According to r2SCAN+rVV10 shifted to the HSE06 gap, W(PO4)2 (P-3m1, trigonal) has a refractive index at long wavelengths of 2.07, an electronic permittivity of 4.28, a refractive index at 589 nm of 2.18, a birefringence at long wavelengths of 0.018, a birefringence at 589 nm of 0.031 and a Abbe number of 12.

At the r2SCAN+rVV10 shifted to the HSE06 gap level, AgSeCl5 (C2/c, monoclinic) shows a refractive index at long wavelengths of 2.20, an electronic permittivity of 4.86, a refractive index at 589 nm of 2.40, a birefringence at long wavelengths of 0.404, a birefringence at 589 nm of 0.648 and an onset of direct absorption at 1 per μm of 2.77 eV.

At the r2SCAN+U+rVV10 shifted to the HSE06 gap level, CsLaNiBr6 (P312, trigonal) shows a refractive index at long wavelengths of 1.76, an electronic permittivity of 3.09, a refractive index at 589 nm of 1.80, a birefringence at long wavelengths of 0.032, a birefringence at 589 nm of 0.037 and a Abbe number of 26.

According to r2SCAN+rVV10 shifted to the HSE06 gap, Cd2TeS (R3m, rhombohedral) has a refractive index at long wavelengths of 2.56, an electronic permittivity of 6.54, a refractive index at 589 nm of 2.67, a birefringence at long wavelengths of 0.002, a birefringence at 589 nm of 0.142 and an onset of direct absorption at 1 per μm of 0.94 eV.

According to r2SCAN shifted to the HSE06 gap, Sr4MgSi2N6 (Fddd, orthorhombic) has a refractive index at long wavelengths of 2.14, an electronic permittivity of 4.58, a refractive index at 589 nm of 2.22, a birefringence at long wavelengths of 0.014, a birefringence at 589 nm of 0.022 and a Abbe number of 18.

According to r2SCAN+rVV10 shifted to the HSE06 gap, CuTiPSe5 (P-1, triclinic) has a refractive index at long wavelengths of 3.04, an electronic permittivity of 9.26, a refractive index at 589 nm of 3.54, a birefringence at long wavelengths of 0.323, a birefringence at 589 nm of 0.535 and an onset of direct absorption at 1 per μm of 0.99 eV.

At the r2SCAN+rVV10 shifted to the HSE06 gap level, C8H14CuN4O6 (P2_1, monoclinic) shows a refractive index at long wavelengths of 1.62, an electronic permittivity of 2.62, a refractive index at 589 nm of 1.64, a birefringence at long wavelengths of 0.194, a birefringence at 589 nm of 0.206 and a Abbe number of 57.

According to r2SCAN+U+rVV10 shifted to the HSE06 gap, Rb2NiCl5 (I4mm, tetragonal) has a refractive index at long wavelengths of 2.07, an electronic permittivity of 4.27, a refractive index at 589 nm of 1.60, a birefringence at long wavelengths of 0.384, a birefringence at 589 nm of 0.658 and an onset of direct absorption at 1 per μm of 1.64 eV.

At the r2SCAN+rVV10 shifted to the HSE06 gap level, Rb2YNpS4 (P2/m) shows a refractive index at long wavelengths of 2.20, an electronic permittivity of 4.84, a refractive index at 589 nm of 2.49, a birefringence at long wavelengths of 0.200, a birefringence at 589 nm of 0.559 and an onset of direct absorption at 1 per μm of 2.12 eV.

According to r2SCAN shifted to the HSE06 gap, Rb2MgFeH6 (P-3m1, trigonal) has a refractive index at long wavelengths of 1.70, an electronic permittivity of 2.91, a refractive index at 589 nm of 1.74, a birefringence at long wavelengths of 0.080, a birefringence at 589 nm of 0.094 and a Abbe number of 28.

At the r2SCAN shifted to the HSE06 gap level, TlReF6 (R-3m, rhombohedral) shows a refractive index at long wavelengths of 1.69, an electronic permittivity of 2.86, a refractive index at 589 nm of 1.03, a birefringence at long wavelengths of 0.009, a birefringence at 589 nm of 0.602 and an onset of direct absorption at 1 per μm of 1.97 eV.

At the r2SCAN shifted to the HSE06 gap + spin-orbit coupling level, CsLiTlSb (R3m, rhombohedral) shows a refractive index at long wavelengths of 3.26, an electronic permittivity of 10.6, a refractive index at 589 nm of 3.78, a birefringence at long wavelengths of 0.360, a birefringence at 589 nm of 0.831 and an onset of direct absorption at 1 per μm of 0.90 eV.

According to r2SCAN+rVV10 shifted to the HSE06 gap, YbBiCl6 (C2, monoclinic) has a refractive index at long wavelengths of 1.83, an electronic permittivity of 3.33, a refractive index at 589 nm of 1.88, a birefringence at long wavelengths of 0.043, a birefringence at 589 nm of 0.067 and a Abbe number of 11.

At the r2SCAN shifted to the HSE06 gap level, LiGeSbSe3 (P3m1, trigonal) shows a refractive index at long wavelengths of 4.11, an electronic permittivity of 16.9, a refractive index at 589 nm of 5.39, a birefringence at long wavelengths of 0.258, a birefringence at 589 nm of 0.661 and an onset of direct absorption at 1 per μm of 1.21 eV.

At the r2SCAN+rVV10 shifted to the HSE06 gap level, Bi2TeSI2 (Pm, monoclinic) shows a refractive index at long wavelengths of 3.06, an electronic permittivity of 9.34, a refractive index at 589 nm of 3.69, a birefringence at long wavelengths of 0.215, a birefringence at 589 nm of 0.401 and an onset of direct absorption at 1 per μm of 2.20 eV.

At the r2SCAN shifted to the HSE06 gap level, Na5NpO6 (C2/m, monoclinic) shows a refractive index at long wavelengths of 1.86, an electronic permittivity of 3.46, a refractive index at 589 nm of 1.92, a birefringence at long wavelengths of 0.007, a birefringence at 589 nm of 0.004 and a Abbe number of 20.

According to r2SCAN+rVV10 shifted to the HSE06 gap, KPrSiSe4 (P2_1, monoclinic) has a refractive index at long wavelengths of 2.33, an electronic permittivity of 5.42, a refractive index at 589 nm of 2.46, a birefringence at long wavelengths of 0.092, a birefringence at 589 nm of 0.121 and a Abbe number of 13.

According to r2SCAN shifted to the HSE06 gap, LiScIrSb (F-43m, cubic) has a refractive index at long wavelengths of 3.94, an electronic permittivity of 15.6, a refractive index at 589 nm of 4.70, an onset of direct absorption at 1 per μm of 1.54 eV, a calculated onset above band gap of 0.15 eV and an onset of direct absorption at 10 per μm of 1.61 eV.

At the r2SCAN+U shifted to the HSE06 gap level, Li2Cr2PaO7 (Cm, monoclinic) shows a refractive index at long wavelengths of 2.24, an electronic permittivity of 5.03, a refractive index at 589 nm of 2.54, a birefringence at long wavelengths of 0.100, a birefringence at 589 nm of 0.479 and an onset of direct absorption at 1 per μm of 1.80 eV.

According to r2SCAN shifted to the HSE06 gap, Hf2ZrNi4Bi4 (I-42m, tetragonal) has a refractive index at long wavelengths of 4.45, an electronic permittivity of 19.8, a refractive index at 589 nm of 4.96, a birefringence at long wavelengths of 0.075, a birefringence at 589 nm of 0.481 and an onset of direct absorption at 1 per μm of 1.20 eV.

According to r2SCAN shifted to the HSE06 gap, Cs5AgF6 (C2/m, monoclinic) has a refractive index at long wavelengths of 1.55, an electronic permittivity of 2.39, a refractive index at 589 nm of 1.56, a birefringence at long wavelengths of 0.002, a birefringence at 589 nm of 0.002 and a Abbe number of 65.

At the r2SCAN+rVV10 shifted to the HSE06 gap level, GdHAt2 (P6_3/mmc, hexagonal) shows a refractive index at long wavelengths of 2.40, an electronic permittivity of 5.77, a refractive index at 589 nm of 2.52, a birefringence at long wavelengths of 0.007, a birefringence at 589 nm of 0.003 and a Abbe number of 16.

According to r2SCAN shifted to the HSE06 gap, K2BaBe2H8 (R-3m, rhombohedral) has a refractive index at long wavelengths of 1.74, an electronic permittivity of 3.01, a refractive index at 589 nm of 1.77, a birefringence at long wavelengths of 0.010, a birefringence at 589 nm of 0.013 and a Abbe number of 27.

According to r2SCAN+rVV10 shifted to the HSE06 gap, RbSH·H2O (Cmc2_1, orthorhombic) has a refractive index at long wavelengths of 1.66, an electronic permittivity of 2.75, a refractive index at 589 nm of 1.69, a birefringence at long wavelengths of 0.040, a birefringence at 589 nm of 0.044 and a Abbe number of 34.

At the r2SCAN+rVV10 shifted to the HSE06 gap level, Fr2Mn3S4 (Ibam, orthorhombic) shows a refractive index at long wavelengths of 2.14, an electronic permittivity of 4.57, a refractive index at 589 nm of 2.22, a birefringence at long wavelengths of 0.093, a birefringence at 589 nm of 0.116 and a Abbe number of 17.

According to r2SCAN shifted to the HSE06 gap, NASICON-type Na4Hf2Ge3O12 has a refractive index at long wavelengths of 1.71, an electronic permittivity of 2.93, a refractive index at 589 nm of 1.73, a birefringence at long wavelengths of 0.023, a birefringence at 589 nm of 0.024 and a Abbe number of 47.

According to r2SCAN+U shifted to the HSE06 gap, CsCeSn2Cl8 (P-1) has a refractive index at long wavelengths of 1.71, an electronic permittivity of 2.93, a refractive index at 589 nm of 1.74, a birefringence at long wavelengths of 0.059, a birefringence at 589 nm of 0.066 and a Abbe number of 38.

At the r2SCAN shifted to the HSE06 gap level, BaC2O2N2 (R-3c, rhombohedral) shows a refractive index at long wavelengths of 1.78, an electronic permittivity of 3.15, a refractive index at 589 nm of 1.81, a birefringence at long wavelengths of 0.286, a birefringence at 589 nm of 0.310 and a Abbe number of 37.

At the r2SCAN+U shifted to the HSE06 gap level, akatoreite (Mn9Al2Si8O24(OH)8) shows a refractive index at long wavelengths of 1.68, an electronic permittivity of 2.82, a refractive index at 589 nm of 1.69, a birefringence at long wavelengths of 0.016, a birefringence at 589 nm of 0.018 and a Abbe number of 60. In the lab, it shows a refractive index of 1.72 (akatoreite, single crystal, at 589 nm, greatest principal value).

According to r2SCAN shifted to the HSE06 gap, TeSe2O6 (P21/c) has a refractive index at long wavelengths of 2.15, an electronic permittivity of 4.63, a refractive index at 589 nm of 2.29, a birefringence at long wavelengths of 0.170, a birefringence at 589 nm of 0.204 and a Abbe number of 9.8.

At the r2SCAN+U shifted to the HSE06 gap level, Li2CrV(P2O7)2 (P1, triclinic) shows a refractive index at long wavelengths of 1.66, an electronic permittivity of 2.76, a refractive index at 589 nm of 1.68, a birefringence at long wavelengths of 0.037, a birefringence at 589 nm of 0.042 and a Abbe number of 47.

According to r2SCAN+rVV10 shifted to the HSE06 gap, Sr3SbN (P6_3/mmc, hexagonal) has a refractive index at long wavelengths of 2.83, an electronic permittivity of 8.02, a refractive index at 589 nm of 3.35, a birefringence at long wavelengths of 0.153, a birefringence at 589 nm of 0.060 and an onset of direct absorption at 1 per μm of 1.57 eV.